Computed values

SiH₂I adsorbed on Si-terminated PtSi(011) (axes b < a < c) precovered with 6.3 I per nm² (slab area 1.58 × 10⁻¹⁴ cm² per cell) was studied in RPBE//rev-vdW-DF2 (remark: the same calculation in rev-vdW-DF2 missed its lab check on clean surfaces; the surface itself rearranges), where its formation energy taking SiH₄(g), HI(g) and H₂(g) as reference states equals 0.75 eV and its weakening of adsorption relative to the clean surface (positive if weaker) equals 1.97 eV. Within HSE06 hybrid DFT, interstitial H near the interface of HfO2 on GaN(0001) (4.6 Å into the amorphous HfO2 from interface 2, the N face, (000-1), of GaN against HfO2, bonded to 1 O at charge +1, bonded to 3 Hf at charge -1, Fermi level at the VBM of GaN, against H2 molecules) (remark: one site in one model; not checked against measurements) is found to have a formation energy for a defect charge of +1 of -2.53 eV and a formation energy for a defect charge of -1 of 3.04 eV. Within optB88-vdW//rev-vdW-DF2, NiCl adsorbed on the Si-terminated NiSi₂(111) surface pre-covered by 7.8 H nm⁻² (slab area 1.15 × 10⁻¹⁴ cm² per cell) (remark: the same calculation in rev-vdW-DF2 missed its lab check on clean surfaces; an adsorbed state may be short-lived) is found to have a formation energy referenced to solid Ni and gas-phase HCl and H₂ of -0.66 eV and a weakening of adsorption relative to the clean surface (positive if weaker) of 0.70 eV. Within r2SCAN+rVV10//rev-vdW-DF2, adsorbed CH₂CHCH on Ir(100) (remark: the same calculation in rev-vdW-DF2 missed its lab check) is found to have a formation energy w.r.t. CH₄(g) + H₂(g) of 1.56 eV. Within optB88-vdW//rev-vdW-DF2, adsorbed SiF₃ on Rh(100) (remark: the same calculation in rev-vdW-DF2 missed its lab check) is found to have a formation energy taking HF(g), SiH₄(g) and H₂(g) as reference states of -5.18 eV. CH₂* on CH₂CHCHCH₂-precovered Ru(0001), 2.0 CH₂CHCHCH₂ nm⁻² (slab area 1.02 × 10⁻¹⁴ cm² per cell) was studied in optB88-vdW//rev-vdW-DF2 (remark: the same calculation in rev-vdW-DF2 missed its lab check on clean surfaces), where its formation energy w.r.t. CH₄(g) + H₂(g) equals 0.60 eV and its weakening of adsorption relative to the clean surface (positive if weaker) equals 0.10 eV. H interstitial near the interfaces of HfO₂ on SiO₂ on Si(110) (1.2 Å into the Si from interface 1, the upper (110) face of Si against SiO2, bonded to 1 O at charge +1, bonded to 1 Si at charge -1, Fermi level at the VBM of Si, against H2 molecules) was studied in HISS (remark: one site in one model; its depth differs with its charge; not checked against measurements), where its formation energy for a defect charge of +1 equals -0.03 eV and its formation energy for a defect charge of -1 equals 2.16 eV. Within r2SCAN meta-GGA, interstitial O near the interface of amorphous SiO2 on amorphous InGaZnO4 (4.7 Å into the amorphous InGaZnO4 from interface 1, bonded to 1 In + 1 O + 1 Zn at charge +2, bonded to 1 Ga + 1 In + 1 Zn at charge -2, Fermi level at the VBM of amorphous InGaZnO4, against O2 molecules) (remark: one site in one model; not converged with the cell's size; its depth differs with its charge; not checked against measurements) is found to have a formation energy for a defect charge of +1 of 0.63 eV. Within rev-vdW-DF2, Al(CH3)2 adsorbed on Al-terminated Al3Ti(110) precovered with 10.0 Cl per nm² (1.4 nm² cell) (remark: this method missed its lab check on clean surfaces; the surface itself rearranges; the layer rearranges into a lower form than its reference; an adsorbed state may be short-lived; may include a further rebuilding of the surface) is found to have a formation energy referenced to solid Al and gas-phase CH₄ and H₂ of 0.32 eV. Within HISS, Si on Ga's site near the interface of Si3N4 on the polar faces of Al0.25Ga0.75N (3.9 Å into the Al0.25Ga0.75N from interface 2, the N face, (000-1), of Al0.25Ga0.75N against Si3N4, at a site bonded to 4 N, Fermi level at the VBM of Al0.25Ga0.75N, against Si and α-Ga) (remark: one site in one model; a hybrid's energy for a metal is a doubtful reference; not checked against measurements) is found to have a formation energy for a defect charge of +1 of -3.76 eV. Within r2SCAN+rVV10//rev-vdW-DF2, cyclo[CH₂CH₂CHCHCH₂CHCHCH] adsorbate on the Al/Cu-terminated (001) surface of CuAl in its η2 phase (axis setting b < c < a) (remark: the same calculation in rev-vdW-DF2 missed its lab check) is found to have a formation energy w.r.t. CH₄(g) + H₂(g) of 8.35 eV. Within r2SCAN+rVV10//rev-vdW-DF2, AlI2 adsorbed on Al/Cu-terminated θ-CuAl2(101) (remark: the same calculation in rev-vdW-DF2 missed its lab check) is found to have a formation energy referenced to solid Al and gas-phase HI and H₂ of -3.22 eV. CH₃O* on PhEt-covered Mo(321) (1.2 PhEt nm⁻²) (1.67 nm² cell, PhEt: ethylbenzene) was studied in rev-vdW-DF2 (remark: this method missed its lab check on clean surfaces), where its formation energy taking CH₄(g), H₂O(g) and H₂(g) as reference states equals -0.80 eV. Ti(CH3CH(CH3)O)2 adsorbed on Si/Ti-terminated C54-TiSi2(131) (axes a < b < c) was studied in optB88-vdW//rev-vdW-DF2 (remark: the same calculation in rev-vdW-DF2 missed its lab check), where its formation energy relative to Ti(s), CH₄(g), H₂O(g) and H₂(g) equals -1.30 eV. Within rev-vdW-DF2, adsorbed SiH₂I on NiSi(111) (mixed Ni/Si termination, Cl precoverage 6.9 nm⁻²) (slab area 1.16 × 10⁻¹⁴ cm² per cell) (remark: this method missed its lab check on clean surfaces) is found to have a formation energy taking SiH₄(g), HI(g) and H₂(g) as reference states of -1.11 eV and a weakening of adsorption relative to the clean surface (positive if weaker) of 0.72 eV. an N vacancy near the Si₃N₄/polar-GaN interfaces (1.4 Å into the GaN from interface 1, the Ga face, (0001), of GaN against Si3N4, at a site bonded to 4 Ga, Fermi level at the VBM of GaN, against N2 molecules) was studied in r2SCAN meta-GGA (remark: one site in one model; a lower state of another sort isn't counted; not checked against measurements), where its formation energy for a defect charge of -1 equals 6.58 eV. HCO* on Si-precovered Ni-terminated δ-Ni₂Si(100) (cell axes ordered b < a < c, 15.3 Si per nm²) (slab area 1.05 × 10⁻¹⁴ cm² per cell) was studied in rev-vdW-DF2 (remark: this method missed its lab check on clean surfaces), where its formation energy taking CH₄(g), H₂O(g) and H₂(g) as reference states equals 0.93 eV and its weakening of adsorption relative to the clean surface (positive if weaker) equals -0.49 eV. Within r2SCAN meta-GGA, N_O in amorphous In-Ga oxide (In:Ga = 1:5) (site-averaged, EF at the CBM, relative to ½N₂ and ½O₂) (remark: a learned potential made the glass; not checked against measurements, and a related check on crystals missed; a single hole may be bound too weakly) is found to have an energy of formation for charge state 0 of 4.50 eV. an O-vacancy defect close to the Al₂O₃ (amorphous)/ZnO(11-20) heterointerface (0.5 Å into the ZnO from interface 1, at a site bonded to 1 Al + 3 Zn, Fermi level at the VBM of ZnO, against O2 molecules) was studied in HISS (remark: one site in one model; not checked against measurements), where its formation energy for a defect charge of +2 equals -0.36 eV, its formation energy for a defect charge of +1 equals 2.56 eV and its formation energy for a defect charge of 0 equals 5.12 eV. adsorbed CHCHCHCHCHC on Pt(111) was studied in rev-vdW-DF2 (remark: this method missed its lab check), where its formation energy w.r.t. CH₄(g) + H₂(g) equals 5.69 eV. Within HSE06 hybrid DFT, interstitial H near the interface of SiO2 on Si(001) (0.5 Å into the Si from interface 1, bonded to 2 Si at charge +1, bonded to 1 Si at charge -1, Fermi level at the VBM of Si, against H2 molecules) (remark: one site in one model; not checked against measurements) is found to have a formation energy for a defect charge of 0 of 1.37 eV. SiH₂Cl adsorbed on the Si-terminated (011) surface of MnP-type RhSi (axes b < a < c) with 12.6 Si per nm² adsorbed beforehand (slab area 1.58 × 10⁻¹⁴ cm² per cell) was studied in r2SCAN+rVV10//rev-vdW-DF2 (remark: the same calculation in rev-vdW-DF2 missed its lab check on clean surfaces; the search may have missed a lower arrangement of the layer), where its formation energy taking SiH₄(g), HCl(g) and H₂(g) as reference states equals -1.62 eV. Within HISS, interstitial hydrogen near the SiO₂-on-Si₀.₇₅Ge₀.₂₅(110) interface, Si₀.₇₅Ge₀.₂₅ strained to Si (4.3 Å into the amorphous SiO2 from interface 1, bonded to 1 Si at charge +1, bonded to 1 Si at charge -1, Fermi level at the VBM of Si0.75Ge0.25, against H2 molecules) (remark: one site in one model; its rebonding leaves an atom further out short of a bond; not checked against measurements) is found to have a formation energy for a defect charge of +1 of 0.68 eV and a formation energy for a defect charge of -1 of 1.88 eV. CHCHCC adsorbed on RuAl(110) exposing both Al and Ru atoms was studied in optB88-vdW//rev-vdW-DF2 (remark: the same calculation in rev-vdW-DF2 missed its lab check), where its formation energy w.r.t. CH₄(g) + H₂(g) equals 4.64 eV.